Calculated properties

Calculations on Ag2 supported on H-capped Si(111), with a single H atom per top-layer Si atom (lowest form found, unreacted with the surface) with DFT (PBEsol) (remark: the same calculation in r2SCAN+rVV10 missed its lab check) yield a binding energy per atom against isolated adatoms (positive if bound) of 0.46 eV, an energy to detach one atom as an isolated adatom of 0.92 eV, an energy per atom relative to the bulk metal of 1.70 eV and a binding energy per atom against free atoms (positive if bound) of 1.39 eV.
With harmonic transition-state theory on r2SCAN+rVV10//rev-vdW-DF2, we obtain for the bond-breaking step SiCl2* → SiCl* + Cl* on silicon-precovered molybdenum (110), 14.3 Si nm⁻² (1.12 nm² cell) (remark: the same calculation in rev-vdW-DF2 missed its lab check on clean surfaces' barriers) a log10 of the backward rate constant in s⁻¹ (300 °C, per site at unit coverages) of 4.1 and a log10 of the reaction probability per collision from the gas (300 °C) of 0.0.
Calculations on an isolated pair of neutral He and Au atoms (lowest electronic state found, relative to the separate atoms) with scalar-relativistic Hartree-Fock (remark: not checked against measurements) yield an interaction energy (0.8 Å apart) of 52.95 eV, an interaction energy (0.9 Å apart) of 32.84 eV, an interaction energy (1 Å apart) of 20.62 eV, an interaction energy (1.1 Å apart) of 13.10 eV, an interaction energy (1.2 Å apart) of 8.469 eV and an interaction energy (1.3 Å apart) of 5.615 eV.
With r2SCAN ΔSCF on HSE06 geometries, we obtain for a Si atom (bonded to 1 H at 1.49 Å, 2 O at 1.62 to 1.64 Å and 1 Si at 2.48 Å; bonded to the added H; 0.1 Å into the Si from the interface) at interstitial H (charge 0; spin moment 1 μB; 0.4 Å into the Si from the interface) in a stack of Si4O5N2/Si(001) (remark: atoms' shifts narrowly missed their lab check; one small model of the interface; the mean of any spin-split line; the frozen core made Si's shifts 12% too large in test molecules) a core-level Si 2p binding-energy shift (relative to the mean line inside the Si without the defect) of 2.07 eV.
With B2GP-PLYP-D3(BJ)//ωB97X-D3(BJ), we obtain for the gas-phase dissociative ionization e⁻ + GaMe(OSiMe3) → GaMe⁺ + OSiMe3 + 2 e⁻ (remark: not checked against measurements) a thermochemical threshold energy at 0 K of 11.00 eV.
With ωB97M-V//PBE0-D3(BJ), we obtain for gaseous Ni(MeCp)2 an energy of the broken-symmetry singlet relative to the triplet of 42.9 kJ/mol.
With transition-state theory on RPBE//r2SCAN+rVV10, we obtain for the reaction N (adatom) + Si (top layer) → N (top layer) + Si (adatom) (an adatom's exchange into the top layer) on bare silicon (001) wafer surface, 2×1 reconstructed (2.36 nm² cell) (remark: not checked against measurements; a bare dimer is flat rather than buckled in some state; its electronic state is in doubt) a log10 of the rate constant of crossing the barrier in s⁻¹ (400 °C) of 6.3, a log10 of the rate constant of crossing the barrier in s⁻¹ (600 °C) of 7.9, a log10 of the rate constant of crossing the barrier in s⁻¹ (800 °C) of 8.8 and a log10 of the rate constant of crossing the barrier in s⁻¹ (1000 °C) of 9.5.
Calculations on the reaction Si-H* + SiMe3(NMe2) → Si-SiMe3* + HNMe2 (SiMe3(NMe2) = (dimethylamino)trimethylsilane) on Si0.5Ge0.5(100)-(2×1), with one H on each dimer atom (1.22 nm² cell) with ωB97M-V//r2SCAN+rVV10 (remark: not checked against measurements; one random arrangement of the alloy) yield a reaction energy (from the separated reactants to the adsorbed products) of -0.25 eV, a reaction energy (from the separated reactants to the separated products) of 0.10 eV and a desorption energy of the gaseous product of 0.35 eV.
Calculations on a single gas-phase pair of neutral Cr and Fe atoms (lowest electronic state found, head-on collision, by centre-of-mass energy) with scalar-relativistic r2SCAN (remark: not checked against measurements) yield a distance of closest approach (at 1 eV) of 1.616 Å, a distance of closest approach (at 3 eV) of 1.422 Å, a distance of closest approach (at 10 eV) of 1.257 Å, a distance of closest approach (at 30 eV) of 1.092 Å, a distance of closest approach (at 100 eV) of 0.885 Å and a distance of closest approach (at 300 eV) of 0.691 Å.
With r2SCAN+rVV10, we obtain for a free-standing ZrO2 slab (parent phase: tetragonal P42/nmc, orientation: (101), cation layers: 5) (indexed on a 3.6 × 3.6 × 5.2 Å cell, with 1 × (O added as a peroxide) on each face per 45 Å² cell) (remark: not checked against measurements; rough) an energy of a triplet state above the singlet of 3.3 eV.
Calculations on the aqueous conversion of [CeCl(OH)(H2O)6]²⁺ (dodecahedral, singlet) to [CeCl(OH)(H2O)5]²⁺ (capped trigonal prismatic, singlet) (balanced by liquid water) with r2SCAN-D4/SMD//B3LYP-D4 with no outer waters (remark: not checked against measurements) yield a standard Gibbs energy change at 25 °C of 9.9 kJ/mol.
With r2SCAN meta-GGA, we obtain for a Ga atom (bonded to 4 O at 1.81 to 1.90 Å) in amorphous oxide with a metal composition of In:Ga:Zn = 2:2:1 (defect-free, quenched sample 5) (remark: such values missed their lab check; a learned potential made the glass; the sign means little, as η is near 1) a quadrupole coupling C_Q of ⁷¹Ga of 21.8 MHz and a field-gradient asymmetry η of 0.90.
Calculations on SiHN(C(CH3)(NCH3))(CH3)(ad) on the copper (111) crystal face with rev-vdW-DF2 yield a net Bader charge on the adsorbate of 0.08 e, a work function change on adsorption (one adsorbate per 0.9 nm²) of -1.44 eV and a highest harmonic wavenumber of the adsorbate of 3073 cm-1.
With TASK on r2SCAN geometries, we obtain for ZnO (space group P63mc) doped with 1.2×10²¹ cm⁻³ I (2.78% of the O sublattice) (periodic array of neutral dopants, at the undoped r2SCAN lattice, no spin-orbit coupling) (remark: not checked against measurements) a Fermi level above the conduction band edge of 1.135 eV.
With r2SCAN-D4//ωB97X-D3(BJ), we obtain for the gas-phase dissociative electron attachment e⁻ + ZrH2Cl → ZrH2 + Cl⁻ (remark: not checked against measurements; a structure keeps a stray imaginary mode) a thermochemical threshold energy at 0 K of 1.72 eV.
With optB88-vdW//rev-vdW-DF2, we obtain for the reaction SiI4* → SiI3* + I* on Si-terminated NbSi2(10-12) (remark: the same calculation in rev-vdW-DF2 missed its lab check; it probably has a faster way to split) an activation barrier from the adsorbed reactant of 0.15 eV and an energy of the transition state relative to the gas-phase reactant of -0.84 eV.
Calculations on vacancy-assisted Ru migration in rhenium (space group P63/mmc) (on Re's site, paired with a vacancy of Re) with r2SCAN meta-GGA (remark: not checked against measurements) yield a migration barrier (in all three dimensions) of 1.93 eV, a top of the highest hop in which the guest moves (above the lowest guest-vacancy pair) of 1.93 eV and a solute-vacancy binding energy (positive if they attract) of 0.03 eV.
With optB88-vdW//rev-vdW-DF2, we obtain for the reaction SiN* → N* + Si* on Al-terminated γ-TiAl(110) (remark: not checked against measurements) a reaction energy (each species adsorbed separately) of -0.09 eV.
Calculations on the gas-phase dissociative electron attachment e⁻ + GeF(dmamp) → GeF + dmamp⁻ (dmamp: 1-dimethylamino-2-methyl-2-propoxo) with PBE0-D3(BJ)//ωB97X-D3(BJ) (remark: not checked against measurements) yield a thermochemical threshold energy at 0 K of 2.78 eV.
With DFT (PBEsol), we obtain for monoclinic (P21/c) ZrO2 with Y on 12.5% of the cation sites and compensating vacancies on 3.12% of the O sites, with the dopants filling adjacent cation planes in turn, normal to the polar phase's a axis (stress-free, Zr28Y4O62 cell) (remark: not checked against measurements; the polar phase is strongly distorted) an energy relative to the polar Pca21 phase of -29.6 meV per formula unit.
With B3LYP-D4/C-PCM, we obtain for low-k OSG Si-O hydrolysis (aqueous, ethylenediamine-assisted, cluster model Si(OSiH3)2(CH3)-OSiH3) (3 further explicit waters, etchant at 1 mol/L, associative path) (remark: this method missed its lab check) a Gibbs energy rise at 25 °C (between the two points that set ωB97M-V's barrier) of 71.9 kJ/mol.
With r2SCAN+rVV10, we obtain for hydroxylated α-quartz SiO2(0001) with 9.7 geminal silanols per nm², after adsorption of 1.4 HF per nm² (1.44 nm² cell) a mean Bader charge before the modification (surface Si bonded to 1 F of the added atoms) of 3.35 e, a mean Bader charge after the modification (surface Si bonded to 1 F of the added atoms) of 3.36 e, a mean length of the intact back bonds to O before the modification (surface Si bonded to 1 F of the added atoms) of 1.620 Å and a mean length of the intact back bonds to O after the modification (surface Si bonded to 1 F of the added atoms) of 1.609 Å.
Calculations on a lone Ta atom on free-standing trigonal-prismatic (1H) monolayer MoS2 with two O replacing the stacked S pair of one column (where it lands) with r2SCAN+rVV10 (remark: this method missed its lab check) yield a distance from the sheet's mid-plane of 2.22 Å.
Calculations on a H interstitial adjacent to substitutional F on the O site (H_i–F_O) in baddeleyite-type hafnium(IV) oxide (charge -1, spin 1/2, on the O site with 3 Hf at a mean 2.08 Å, about C1 symmetry, nucleus: Hf with 7 O at 2.07 to 2.30 Å, 3.25 Å from the atom with the most spin) with r2SCAN on HSE06 geometries (remark: this charge is never the stable one) yield a net spin on the atom (in its Voronoi cell) of 0.194 electrons.
Calculations on a single gas-phase pair of neutral Ca and Tc atoms (lowest electronic state found, classical scattering by the repulsive part of the potential, by centre-of-mass energy) with scalar-relativistic CCSD(T) (remark: not checked against measurements; less sure, as one determinant describes the pair poorly) yield a momentum-transfer cross section (at 100 eV) of 3.88 Å², a momentum-transfer cross section (at 300 eV) of 2.42 Å², a momentum-transfer cross section (at 1000 eV) of 1.31 Å² and a momentum-transfer cross section (at 3000 eV) of 0.647 Å².
With ωB97M-V//ωB97X-D3(BJ), we obtain for the formation of Ru(SiH3)2(CO)4 from Ru(CO)4 and Si2H6 by gas-phase oxidative addition a Eckart tunneling factor at the highest transition state (100 °C) of 1, a Eckart tunneling factor at the highest transition state (200 °C) of 1, a Eckart tunneling factor at the highest transition state (300 °C) of 1 and a Eckart tunneling factor at the highest transition state (400 °C) of 1.
Calculations on MoCoB (space group Pnma) (r2SCAN structure, axes b < a < c) with HSE06 + Boltzmann transport with a constant mean free path (remark: the same calculation in r2SCAN missed its lab check) yield an apparent carrier density from the size of the mean Hall coefficient at 295 K of 2.45 ×10²² cm⁻³ and a Hall mobility at 295 K per nm of mean free path of 0.752 cm²/(V s).
Calculations on N on the O site adjacent to N on the O site (NO–NO) in sinoite (disilicon dinitride oxide) (charge +2, C1 but nearly Cs symmetry, local vibrational mode: the 2nd highest of 2, in a phonon gap) with r2SCAN meta-GGA (remark: its lab check passed, but had no case like this) yield an isotope shift of the harmonic wavenumber (¹⁵N in place of ¹⁴N at both of the defect's N) of -25.6 cm-1.
With scalar-relativistic MP2, we obtain for an isolated pair of neutral C and S atoms (lowest electronic state found, head-on collision, by centre-of-mass energy) (remark: not checked against measurements; the basis may hold a barely bound electron too tightly) a distance of closest approach (at 3000 eV) of 0.1728 Å.
With PBE0-D3(BJ)/SMD//B3LYP-D4 with 12 explicit outer waters, we obtain for the aqueous half-reaction [WO(OH)(H2O)4]²⁺ + e⁻ ⇌ [W(OH)3(H2O)3]⁺ (remark: the method's mean absolute error on like measurements is 0.19 V) a standard reduction potential vs SHE of -0.74 V.
Calculations on a C atom (bonded to H, O and 2 C) of intact adsorbed iPrOH on clean AlN(10-10) slab (coverage 1.08 per nm²) with HSE06 ΔSCF on r2SCAN+rVV10 geometries (remark: its lab check passed, but had no case like this; at best metastable, as a reacted form is lower) yield a core-level C 1s binding energy (from the vacuum level of the adsorbate-free surface, calibrated to one measured line) of 292.41 eV.
Calculations on the reaction Si-O + HBr → Si-Br + H-O of one molecule with one Si-O bond in OSG (SiCOH) with two methyl groups per three Si atoms (modeled as Si27C18O45H54) (at one 1.65 Å bond picked for a low transition state, with the attacked Si bonded to 3 O and 1 C, and the leaving O to 2 Si at an angle of 127° to the bond, before the molecule comes) with r2SCAN+rVV10 (remark: the glass is a bond-switching model) yield a Bader charge of the attacked Si of 3.14 e and a Bader charge of the leaving O of -1.65 e.